r²SCAN+rVV10 shifted to the HSE06 gap gives C4H5N3S (P-1) a n(0) of 1.80, a high-frequency dielectric constant of 3.24, an index of refraction at 589 nm of 1.84, a long-wavelength birefringence of 0.490, an optical anisotropy Δn (589 nm) of 0.542 and a constringence of 27.
r²SCAN+rVV10 shifted to the HSE06 gap predicts that PaBr4 (I41/amd) has a n(0) of 2.00, a high-frequency dielectric constant of 4.01, an index of refraction at 589 nm of 2.05, a long-wavelength birefringence of 0.059, an optical anisotropy Δn (589 nm) of 0.067 and a constringence of 27.
r²SCAN shifted to the HSE06 gap predicts that Ra3SiO5 (I4/mcm) has a n(0) of 1.87, a high-frequency dielectric constant of 3.51, an index of refraction at 589 nm of 1.90, a long-wavelength birefringence of 0.004, an optical anisotropy Δn (589 nm) of 0.005 and a constringence of 46.
r²SCAN shifted to the HSE06 gap gives KCO (I4/mmm) a n(0) of 1.69, a high-frequency dielectric constant of 2.86, an index of refraction at 589 nm of 1.72, a long-wavelength birefringence of 0.394, an optical anisotropy Δn (589 nm) of 0.422 and a constringence of 31.
r²SCAN+rVV10 shifted to the HSE06 gap gives Sn2SiSe4 (Cm) a n(0) of 3.23, a high-frequency dielectric constant of 10.4, an index of refraction at 589 nm of 3.93, a long-wavelength birefringence of 0.917, an optical anisotropy Δn (589 nm) of 1.679 and a direct absorption onset at α = 1 μm⁻¹ of 1.39 eV.
r²SCAN+rVV10 shifted to the HSE06 gap predicts that Ba2N2S (C2/c) has a n(0) of 2.55, a high-frequency dielectric constant of 6.49, an index of refraction at 589 nm of 3.01, a long-wavelength birefringence of 0.730, an optical anisotropy Δn (589 nm) of 1.225 and a direct absorption onset at α = 1 μm⁻¹ of 1.51 eV.
r²SCAN shifted to the HSE06 gap gives CsRbCaH4 (I4mm) a n(0) of 1.68, a high-frequency dielectric constant of 2.83, an index of refraction at 589 nm of 1.73, a long-wavelength birefringence of 0.001, an optical anisotropy Δn (589 nm) of 0.002 and a constringence of 20.
r²SCAN shifted to the HSE06 gap predicts that Ba2LuAg5S6 (C2/m) has a n(0) of 2.51, a high-frequency dielectric constant of 6.28, an index of refraction at 589 nm of 2.69, a long-wavelength birefringence of 0.101, an optical anisotropy Δn (589 nm) of 0.111 and a direct absorption onset at α = 1 μm⁻¹ of 2.54 eV.